Computed values

| crystal | space group | system | theory | remark | result | expt. |
|---|---|---|---|---|---|---|
| WZrGe$_2$ | P$\bar{6}$m2, #187 | - | LDA | - | density of states within about 0.2 eV of the Fermi level 0.858 states/eV per atom; mean Fermi velocity 3.883 10⁵ m/s | - |
| ordered Ge$_{0.2}$Sn$_{0.8}$C | R3m, #160 | - | LDA | - | density of states within about 0.2 eV of the Fermi level 0.179 states/eV per atom | - |
| L12 Pt3Pb | Pm-3m | - | LDA | - | density of states within about 0.2 eV of the Fermi level 0.292 states/eV per atom; mean Fermi velocity 2.919 10⁵ m/s | - |
| Co$_3$Rh$_3$W$_2$ | Amm2, #38 | under uniaxial strain of +3% in the [001] direction, other dimensions fixed | PBEsol | - | density of states within about 0.2 eV of the Fermi level 0.657 states/eV per atom; spin polarisation near the Fermi level -12.95 %; largest spin moment on one atom 0.611 μB; uniaxial stress, positive in tension 13.53 GPa | - |
| PbSiGe$_2$ | P3m1, #156 | - | r2SCAN+rVV10 | - | density of states within about 0.2 eV of the Fermi level 0.156 states/eV per atom | - |
| Ti$_2$ZrN$_3$ | I4/mmm, #139 | under uniaxial strain of -1.5% in the [100] direction | PBEsol | - | density of states within about 0.2 eV of the Fermi level 0.370 states/eV per atom; energy relative to the unstrained cell 3.171 meV/atom; uniaxial stress, positive in tension -6.584 GPa | - |
| V₂ThH₂ | P6/mmm, No. 191 | on the lattice of ThCu2H2 | PBEsol | - | density of states within about 0.2 eV of the Fermi level 0.953 states/eV per atom | - |
| NbMoS4 | P-6m2 | - | MS2 | - | density of states within about 0.2 eV of the Fermi level 0.417 states/eV per atom | - |
| Al$_2$Ga$_2$N$_2$AsP | P2, #3 | +1.5% biaxial strain parallel to (001) | PBE | doubtful | density of states within about 0.2 eV of the Fermi level 0.109 states/eV per atom | - |
| InSe | Fm$\bar{3}$m, #225 | using the InTe cell parameters | PBEsol+SOC | - | density of states within about 0.2 eV of the Fermi level 0.653 states/eV per atom; mean Fermi velocity 6.543 10⁵ m/s | - |
| Zr$_2$Ag | I4/mmm, #139 | - | LDA | - | density of states within about 0.2 eV of the Fermi level 0.660 states/eV per atom; mean Fermi velocity 4.139 10⁵ m/s | - |
| L12 Cu$_3$Pd | Pm$\bar{3}$m, #221 | - | r2SCAN | - | density of states within about 0.2 eV of the Fermi level 0.349 states/eV per atom; mean Fermi velocity 6.799 10⁵ m/s | - |
| CoRu | P3m1, #156 | - | r2SCAN+rVV10 | - | density of states within about 0.2 eV of the Fermi level 0.923 states/eV per atom; spin polarisation near the Fermi level -13.00 %; largest spin moment on one atom 1.847 μB | - |
| NiPt$_3$Si$_4$ | Pm, #6 | +3% biaxial strain parallel to (001) | WC | - | density of states within about 0.2 eV of the Fermi level 0.254 states/eV per atom | - |
| MoTiSr$_2$O$_6$ | I4/m, #87 | - | PBE | - | density of states within about 0.2 eV of the Fermi level 0.338 states/eV per atom; spin polarisation near the Fermi level 10.77 % | - |
| GdRu2 | Fd-3m | +2.4% biaxial strain in the (001) plane, other dimensions held | LDA | - | density of states within about 0.2 eV of the Fermi level 1.129 states/eV per atom; spin polarisation near the Fermi level 17.48 %; largest spin moment on one atom 6.792 μB; energy relative to the unstrained cell 22.25 meV/atom; mean in-plane stress, positive in tension 8.445 GPa | - |
| Pb$_2$Hg | I4/mcm, #140 | - | PBEsol | - | density of states within about 0.2 eV of the Fermi level 0.477 states/eV per atom | - |
| FeMnAs | P$\bar{6}$2m, #189 | -1% biaxial strain parallel to (0001) | PBEsol | - | density of states within about 0.2 eV of the Fermi level 0.535 states/eV per atom; spin polarisation near the Fermi level -63.15 %; largest spin moment on one atom 2.965 μB | unstrained FeMnAs (tetragonal, P4/nmm): ordered moment = 3.6 μB (for Mn, 290 K) |
| PbCdTe2 | P4/mmm | - | PBEsol | doubtful | density of states within about 0.2 eV of the Fermi level 0.235 states/eV per atom | - |
| Ni$_3$FeB$_2$ | Fmm2, #42 | under uniaxial strain of +3% in the [010] direction, other dimensions fixed | LDA | not the ground state | density of states within about 0.2 eV of the Fermi level 0.837 states/eV per atom; spin polarisation near the Fermi level -27.18 %; largest spin moment on one atom 1.647 μB | - |
| TaSi2 | Fddd | - | r2SCAN | - | density of states within about 0.2 eV of the Fermi level 0.250 states/eV per atom | - |
| TiN | - | using the HfN cell parameters | PBE | - | density of states within about 0.2 eV of the Fermi level 0.578 states/eV per atom; mean Fermi velocity 5.522 10⁵ m/s | - |
| MoNb$_2$HfSi$_4$ | Pmmm, #47 | at 10 GPa | r2SCAN | - | density of states within about 0.2 eV of the Fermi level 0.483 states/eV per atom | - |
| B2 MgAg | Pm-3m | - | r2SCAN | - | density of states within about 0.2 eV of the Fermi level 0.268 states/eV per atom; mean Fermi velocity 13.27 10⁵ m/s | - |
| SrEuO$_2$ | P4/mmm, #123 | - | r2SCAN | - | density of states within about 0.2 eV of the Fermi level 0.294 states/eV per atom; mean Fermi velocity 1.184 10⁵ m/s; spin polarisation near the Fermi level 90.22 %; largest spin moment on one atom 6.684 μB | - |
| InAgAu$_2$ | P$\bar{6}$m2, #187 | - | PBEsol | - | density of states within about 0.2 eV of the Fermi level 0.286 states/eV per atom | - |
| HfZr$_2$CN$_2$ | I4/mmm, #139 | using the Ti$_2$HfCN$_2$ cell parameters | PBE | - | density of states within about 0.2 eV of the Fermi level 0.235 states/eV per atom | - |
| MnVSb2Br2 | Pm | on the lattice of MnVAs2Br2 | MS2 | - | density of states within about 0.2 eV of the Fermi level 0.420 states/eV per atom; spin polarisation near the Fermi level -12.58 %; largest spin moment on one atom 1.349 μB | - |
| Ni$_2$PtPd$_2$Fe$_5$ | P4mm, #99 | - | PBEsol | - | density of states within about 0.2 eV of the Fermi level 0.713 states/eV per atom; spin polarisation near the Fermi level -52.74 %; largest spin moment on one atom 2.886 μB | - |
| Ni$_3$Co$_3$FeMn | P$\bar{4}$m2, #115 | -1% biaxial strain parallel to (001) | PBE | - | density of states within about 0.2 eV of the Fermi level 1.098 states/eV per atom; spin polarisation near the Fermi level -26.12 %; largest spin moment on one atom 2.877 μB; energy relative to the unstrained cell 1.437 meV/atom; mean in-plane stress, positive in tension -2.220 GPa | - |
| orthorhombic NiGe | Pnma, #62 | -1% biaxial strain parallel to (010) | PBE | - | density of states within about 0.2 eV of the Fermi level 0.312 states/eV per atom; energy relative to the unstrained cell 1.622 meV/atom; mean in-plane stress, positive in tension -1.494 GPa | - |
| PtRu$_3$ | Imm2, #44 | +2.25% biaxial strain parallel to (001) | r2SCAN | - | density of states within about 0.2 eV of the Fermi level 1.131 states/eV per atom; mean Fermi velocity 3.825 10⁵ m/s; energy relative to the unstrained cell 25.68 meV/atom; mean in-plane stress, positive in tension 12.51 GPa | - |